Simulation summary

TaNbMo (Imma), on the lattice of ZrNbMo by r2SCAN meta-GGA -> mean distance to the closest neighbouring atom 2.858 Å, average Ta-site bond length (16 nearest neighbors) 3.237 Å
Ba2CaF6 (barium calcium fluoride) (Immm), in the Ba2PbF6 lattice by r2SCAN meta-GGA -> mean distance to the closest neighbouring atom 2.526 Å, average Ca-site bond length (8 nearest neighbors) 2.506 Å
GeC (germanium carbide) (P4_2/mnm), in the SiC lattice by r2SCAN meta-GGA -> mean distance to the closest neighbouring atom 1.851 Å, average Ge-site bond length (4 nearest neighbors) 1.883 Å
MgCdZn2TeSe3 (Cm), +2.25% shear strain between [010] and [001] by r2SCAN meta-GGA -> mean distance to the closest neighbouring atom 2.529 Å, minimum first-shell distance around Zn 2.461 Å, maximum distance from Zn to its first-shell neighbors 2.642 Å
Mo2CSi (P6_3/mmc), in the Ti2CSi lattice by r2SCAN meta-GGA -> mean distance to the closest neighbouring atom 2.261 Å, average Mo-site bond length (3 nearest neighbors) 2.126 Å
CsKSe (cesium potassium selenide) (C2/m), in the CsTlSe lattice by r2SCAN meta-GGA -> mean distance to the closest neighbouring atom 3.161 Å, average K-site bond length (3 nearest neighbors) 3.085 Å
Cd2Mg2SeTe3 (P3m1), sheared by +4.5% between the [1-100] and [11-20] axes by r2SCAN meta-GGA -> mean distance to the closest neighbouring atom 2.742 Å, minimum first-shell distance around Se 2.660 Å, maximum distance from Se to its first-shell neighbors 2.705 Å
SnSi4Ge2C (Cm), -4.5% biaxial strain in the (001) plane, other dimensions held by r2SCAN meta-GGA -> mean distance to the closest neighbouring atom 2.130 Å, minimum first-shell distance around Sn 2.501 Å, maximum distance from Sn to its first-shell neighbors 2.573 Å
Sn4GeTe5 (I4), sheared by +3.38% between the [100] and [001] axes by r2SCAN meta-GGA -> mean distance to the closest neighbouring atom 2.958 Å, minimum first-shell distance around Ge 2.793 Å, maximum distance from Ge to its first-shell neighbors 3.301 Å
Hg3Se2Te (Imm2), in the Cd3Se2Te lattice by r2SCAN meta-GGA -> mean distance to the closest neighbouring atom 2.689 Å, average Hg-site bond length (4 nearest neighbors) 2.718 Å
Sn6S2Se3Te (C2/m), in the Pb6S2Se3Te lattice by DFT (PBEsol) -> mean distance to the closest neighbouring atom 2.894 Å, average Sn-site bond length (6 nearest neighbors) 3.055 Å
Ga3PSb2 (P3m1), sheared by +1.5% between the [0001] and [11-20] axes by r2SCAN meta-GGA -> mean distance to the closest neighbouring atom 2.501 Å, minimum first-shell distance around P 2.361 Å, maximum distance from P to its first-shell neighbors 2.517 Å